r²SCAN+U gives triclinic Ba1 Cs4 K1 Ni6 O12 (P-1) a K0 of 55 GPa.
r2SCAN gives monoclinic Cs1 Ga1 P2 (P2_1) a K0 of 35 GPa.
r2SCAN predicts that hexagonal Ge1 Si7 Ta4 (P6_222) has a K0 of 192 GPa.
r2SCAN predicts that orthorhombic Al1 N1 O1 Zn1 (Pmm2) has a K0 of 172 GPa.
r2SCAN gives hexagonal Au3 In2 Tb1 (P6_3/mmc) a K0 of 98 GPa.
r2SCAN predicts that triclinic Ag1 Au3 O6 (P1) has a K0 of 99 GPa.
r2SCAN gives PbPt6O8 (Pm-3) a K0 of 201 GPa.
PBEsol gives cubic Al1 Be4 Ru1 (F-43m) a K0 of 175 GPa.
r2SCAN gives K3OI (Pm-3m) a K0 of 22 GPa.
r²SCAN+U predicts that orthorhombic Cu1 La1 O3 (Cmme) has a K0 of 122 GPa.
r²SCAN+D4 gives trigonal Cl2 Li1 N1 Y2 (P-3m1) a K0 of 69 GPa.
r2SCAN predicts that Zn4SiO6 (P21) has a K0 of 114 GPa.